According to rev-vdW-DF2 with HSE06 band edges, La on In's site in ZnInGaO4 (R3m) (with the pure elements as reservoirs) (remark: not checked against measurements) has a formation energy ΔEf with the Fermi level at the center of the bandgap of -3.59 eV and a lowest-formation-energy charge state at midgap of 0.00 e.